First-principles data

When Cu2MoTe4 in P-42m is calculated with PBEsol+DMFT, the maximum dynamically screened moment of a d shell in the paramagnetic state is 0.000 μ_B and the largest instantaneous d-shell magnetic moment is 1.782 μ_B.

We ran DFT-r2SCAN on Ba3Ru2O7 in I4/mmm and found that its E_f is -2.19 eV per atom.

When monoclinic CoGe in C2/m is calculated with DFT (LDA), the electronic density of states near the Fermi level (within about 0.4 eV) is 0.685 states/eV per atom.

When Si substituting for Al (site 1 of 2) in Sc3In2Al3N8 in P2/m (1 in 6) is calculated with PET-OMat-S (machine-learned potential), the energy of substitution is 1.75 eV.

When a Re substitutional on Mn in quadruple perovskite CaCu3Mn4O12 (1 in 8) is calculated with DFT-r2SCAN (remark: doubtful), the highest spin magnetic moment among all atomic sites is 2.854 μ_B.

When CoAsO4 in C2/m is calculated with PET-OMAD-S+D3(BJ) (machine-learned potential), the cell volume per atom is 10.4 Å³/atom.

We ran optB88-vdW on Sb substituting for Se (site 3 of 3) in Hf2SnSSe5 in Cm (1 in 30) (remark: doubtful: it includes the strain energy of another functional's geometry) and found that its energy of substitution is 1.34 eV.

When In3Al2NP4 in Cm is calculated with MACE-MPA-0+D3(BJ) (machine-learned potential), the E_f is -0.31 eV per atom.

When LaAuZn2Si in C2 is calculated with DFT-r2SCAN, the lattice constant a is 6.048 Å, the b-axis lattice constant is 10.58 Å and the lattice parameter c is 4.266 Å.

We ran PET-OMat-S (machine-learned potential) on HfVMnSi2 in C2/m and found that its Θ_D (elastic) is 453.3 K.

We ran HSEsol on a Pt substitutional on Ag in AgBC4N4 in P-43m (1 in 4) and found that its calculated E_LUMO − E_HOMO is 2.834 eV, its net spin magnetisation per cell is 1 μ_B and its highest spin magnetic moment among all atomic sites is 0.665 μ_B.

We ran DFT-HSE06 on Pb4CdS5 in I4/m and found that its E_f is -0.57 eV per atom.

We ran TASK on ullmannite-type IrSbSe (001) (12.4 Å film) and found that its calculated bandgap is 0.68 eV.

We ran HISS on YCu4Al2 (101) in I4/mmm (11.9 Å film) and found that its electronic density of states near the Fermi level (within about 0.2 eV) is 0.255 states/eV per atom.

When Fe2Co5Ge (100) in Pbam (7.3 Å film) is calculated with MACE-MPA-0 (machine-learned potential), the E_surf is 2.22 J/m².

We ran DFT-PBEsol on a Pt substitutional on Rh in Ba6RhPd2Au in R3 (1 in 4) and found that its energy of substitution is -1.21 eV.

When an Au substitutional on Ni (site 2 of 3) in Ni8In2Bi in P4/mmm (1 in 32) is calculated with DFT-r2SCAN, the lattice constant a is 3.731 Å, the lattice parameter c is 11.02 Å, the average distance from the dopant site to its 12 nearest neighbors is 2.688 Å and the relative change in volume per atom is 1.462 %.

When In2S2Se (001) in C2/c (6.0 Å film) is calculated with TM, the ionization potential (IP) is 5.73 eV.

We ran DFT (LDA) on the (11-20) surface of InGaNAs in R3m (5.6 Å film) (remark: doubtful: it includes the strain energy of another functional's geometry) and found that its E_surf is 0.63 J/m².

When the (110) surface of In2PSb in I-42d (8.8 Å film) is calculated with DFT-HSE06, the E_surf is 0.51 J/m².

We ran DFT-PBEsol on a neutral Se vacancy defect (4-fold site) in K2Se5 in C2/m (28-atom cell, K-rich) and found that its formation energy is 0.30 eV.

When a neutral Se vacancy defect (site 1 of 4) in RbTi5Se8 in C2/m (28-atom cell) is calculated with DFT-HSE06, the electronic density of states near the Fermi level (within about 0.4 eV) is 0.397 states/eV per atom.

When a F substitutional on C (next to 6 W) in Ti2W3C2N3 in P3m1 (1 in 8) is calculated with DFT-r2SCAN (remark: doubtful: the result may have an error that comes from the set-up or the analysis), the average distance from the dopant site to its 6 nearest neighbors is 2.291 Å.

We ran HSE03 on Ga3Al3P4As2 in P-4m2 and found that its calculated widest gap in the density of states around E_F is 1.929 eV and its calculated E_LUMO − E_HOMO is 1.929 eV.

We ran DFT-HSE06 on CuSn2GaO4 (100) in C2/m (11.3 Å film) and found that its CBM depth below vacuum is 3.00 eV.

We ran r2SCAN+rVV10 on a Ge substitutional on Al in Sr2FeAlO6 in P4/mmm (1 in 4) (remark: doubtful) and found that its electronic density of states near the Fermi level (within about 0.4 eV) is 0.234 states/eV per atom, its spin polarization near the Fermi level is -14.92 % and its net spin magnetisation per cell is 14.46 μ_B.

When PbSn2HgTe4 in Pmmm is calculated with SG4 (remark: doubtful), the electronic density of states near the Fermi level (within about 0.4 eV) is 0.291 states/eV per atom.

When Ti4IrAu (110) in P4/mmm (8.6 Å film) is calculated with DFT (LDA) (remark: doubtful: it includes the strain energy of another functional's geometry), the E_surf is 2.53 J/m².

When a neutral Sn vacancy defect (site 2 of 3) in Sn3GeO5 in P21 (36-atom cell, from the pure elements) is calculated with DFT-HSE06, the formation energy is 1.66 eV.

When NaAg2TlSe2 (11-20) in P-3m1 (8.9 Å film) is calculated with WC, the CBM depth below vacuum is 3.79 eV.

When chalcopyrite-type CuPN2 is calculated with DFT-HSE06, the calculated widest gap in the density of states around E_F is 3.359 eV and the calculated E_LUMO − E_HOMO is 3.359 eV.

We ran MACE-MPA-0 (machine-learned potential) on the (110) surface of Co2CuAl3 in P4/mmm (8.0 Å film) and found that its E_surf is 1.68 J/m².